Within r2SCAN, C impurity at the Σ5 (310)[001] symmetric tilt grain boundary in face-centered cubic Ir (0.94 nm² per solute atom) (remark: not checked against measurements) is found to have a surface segregation energy from an interstitial site in bulk Ir, solute at its most stable site on either fracture surface (negative if bound) of -2.91 eV.

C segregant at the coincidence interface between Ir(111) and β-Si3N4(0001) (1.60 nm² of interface per solute atom, surface cell ratio 25:3, relative rotation 30°, residual Si3N4 strain 3.2% / 3.2%) was studied in r2SCAN (remark: not checked against measurements; an idealized interface, with no sites tried inside the Si3N4; includes a transfer of charge that parted faces wouldn't have), where its free surface segregation energy, bulk Ir interstitial site → Si3N4 fracture surface (negative when surface-bound) equals -1.35 eV.

Within r2SCAN, N at the Ir(111)/N-terminated TiN(111) coincidence interface (1.02 nm² of interface per solute atom, surface cell ratio 16:13, relative rotation 13.9°, residual TiN strain 0.8% / 0.8%) (remark: not checked against measurements; an idealized interface, with no sites tried inside the TiN) is found to have a free surface segregation energy, bulk Ir interstitial site → Ir fracture surface (negative when surface-bound) of -3.83 eV.

Within r2SCAN, C at the coincidence interface of Ir(111) with O-terminated α-quartz SiO2(0001) (one solute atom per 0.83 nm², matched at 13:4 surface cells, rotated by 13.9°, SiO2 strained by -0.4% and -0.4%) (remark: not checked against measurements; an idealized interface, with no sites tried inside the SiO2; the partner has distorted; a lower, rearranged form isn't counted; the fracture surfaces are metastable; the bare oxygen-rich face may have a lower form) is found to have a free surface segregation energy, bulk Ir interstitial site → Ir fracture surface (negative when surface-bound) of -2.42 eV.

Within r2SCAN, H at the Ir(111)/TaN(0001) coincidence interface with Ta-terminated WC-type TaN (1.02 nm² of interface per solute atom, surface cell ratio 16:13, relative rotation 13.9°, residual TaN strain 2.7% / 2.7%) (remark: not checked against measurements; an idealized interface, with no sites tried inside the TaN; the host has moments that may be an artifact; the conductor would break within itself first) is found to have a free surface segregation energy, bulk Ir interstitial site → Ir fracture surface (negative when surface-bound) of -1.64 eV.

Within r2SCAN, N at the coincidence interface of Ir(111) with Si-terminated 3C-SiC(111) (one solute atom per 0.77 nm², matched at 4:3 surface cells, rotated by 30°, SiC strained by 1.9% and 1.9%) (remark: not checked against measurements; an idealized interface, with no sites tried inside the SiC; the conductor would break within itself first) is found to have a free surface segregation energy, bulk Ir interstitial site → Ir fracture surface (negative when surface-bound) of -3.15 eV.